Crystal  System  Functional  Remark  Upper bound on log10(k∞/s⁻¹) at 200 °C  Upper bound on log10(k∞/s⁻¹) at 300 °C  Upper bound on log10(k∞/s⁻¹) at 400 °C
gas-phase reaction Ir(C5Me5)(chd) → Ir(C5Me5) + chd  chd: 1,3-cyclohexadiene  a collision-limit estimate on CCSD(T)//PBE0-D3(BJ)  not checked against measurements  -29.6  -20.8  -14.6
gas-phase reaction TiCp(OMe)3 → Ti(OMe)3 + Cp  -  a collision-limit estimate on ωB97M(2)//PBE0-D3(BJ)  not checked against measurements  -12.7  -6.9  -2.7
the gas-phase reaction Ti(OMe)4 → Ti(OMe)3 + OMe  -  a collision-limit estimate on ωB97M-V//PBE0-D3(BJ)  not checked against measurements; unsure, as CCSD(T) disagrees  -21.3  -14.1  -9.1
the gas-phase reaction Cr(PF3)5 → Cr(PF3)4 + PF3  -  a collision-limit estimate on r2SCAN-D4//PBE0-D3(BJ)  not checked against measurements  -0.8  2.7  5.2
the gas-phase reaction Ni(PF3)3 → Ni(PF3)2 + PF3  -  a collision-limit estimate on CCSD(T)//PBE0-D3(BJ)  not checked against measurements  1.7  4.7  6.8
gas-phase reaction Cu(acac)(PF3) → Cu(acac) + PF3  acac: acetylacetonato  a collision-limit estimate on ωB97M-V//PBE0-D3(BJ)  not checked against measurements  4.2  6.6  8.4
gas-phase reaction Cr(CO)5(NH3) → Cr(CO)4(NH3) + CO  -  a collision-limit estimate on ωB97M(2)//PBE0-D3(BJ)  not checked against measurements  1.3  4.3  6.4